Within PBEsol, diffusion of the pair of substitutional C and a vacancy on Si sites along the Σ5 (310)[001] symmetric tilt grain boundary in fluorite CoSi2 (remark: not checked against measurements; a path might leave an antisite behind; a lower path may exist) is found to have a migration energy along [13̄0] of 3.29 eV.
diffusion of the interstitial N along the Σ7 (321)[-111] symmetric tilt grain boundary in CsCl-type NiAl was studied in r²SCAN (remark: not checked against measurements), where its migration energy along [1̄11] equals 0.72 eV, its migration energy along [14̄5] equals 1.68 eV, its lowest-direction migration energy relative to bulk equals 0.18 eV and its migration barrier in the easiest direction minus the bulk's, plus the segregation energy equals -0.97 eV.
Ca diffusing interstitially in anatase (titanium dioxide) (path: the lowest for long-range travel, charge +2) was studied in HSE06 (remark: not checked against measurements), where its migration barrier equals 0.77 eV.
Within PBEsol, diffusion of the pair of substitutional Mo and a vacancy on Al sites in bulk θ-CuAl2 (remark: not checked against measurements) is found to have a migration energy of 1.31 eV.
Cr migration by the interstitial mechanism in HfB2 in P6/mmm was studied in PBEsol on r2SCAN geometries (remark: not checked against measurements), where its migration energy in the (001) plane equals 1.25 eV, its barrier to long-range 3D migration equals 1.49 eV, its energy of the true interstitial relative to the lowest-energy configuration, in which it occupies a host site equals 0.67 eV and its diffusion barrier between interstitial sites, excluding paths that rest on a host atom's site equals 0.58 eV.
Within r²SCAN, vacancy-assisted Sb migration in titanium disilicide (TiSi₂) in Cmcm (on the Si site, paired with a V_Si, axes a < c < b) (remark: not checked against measurements; activation energies built on it missed their lab check) is found to have a migration energy in the (010) plane of 1.27 eV, an upper bound on the migration barrier for three-dimensional diffusion of 2.70 eV and an E_saddle,max (solute hops) − E_min (solute–vacancy pair) of 0.89 eV.
Within PBEsol, Si-vacancy-assisted migration of Si-site As in 3C-silicon carbide in F4̄3m (path: the lowest for long-range travel, charge 0) (remark: not checked against measurements) is found to have a migration barrier of 5.10 eV.
diffusion of the pair of substitutional Co and a vacancy on Si sites along the (114)[1-10] symmetric tilt grain boundary in C11b MoSi2 was studied in RPBE (remark: not checked against measurements), where its migration energy along [11̄0] equals 1.93 eV and its lowest-direction migration energy relative to bulk equals 1.36 eV.
Mg diffusing interstitially in zirconium disilicide (ZrSi₂) in Cmcm (cell edges c, a, b in order of increasing length) was studied in RPBE on r2SCAN geometries (remark: not checked against measurements), where its migration energy in the (010) plane equals 1.13 eV, its barrier to long-range 3D migration equals 1.72 eV and its dissolution energy of Mg at the rate-limiting saddle point (reference: bulk magnesium) equals 4.39 eV.
Vacancy-assisted Bi migration in tantalum nitride (TaN) in P6̄m2 (on the N sublattice, in a pair with one N vacancy) was studied in RPBE on r2SCAN geometries (remark: not checked against measurements; a structure wasn't relaxed in its final electronic state; activation energies built on it missed their lab check), where its migration energy in the (001) plane equals 4.13 eV, its upper bound on the migration barrier for three-dimensional diffusion equals 5.62 eV and its E_saddle,max (solute hops) − E_min (solute–vacancy pair) equals 3.35 eV.
Within r²SCAN, diffusion of the pair of substitutional S and a vacancy on Al sites in bulk CsCl-type RhAl (remark: not checked against measurements) is found to have a migration energy of 2.12 eV.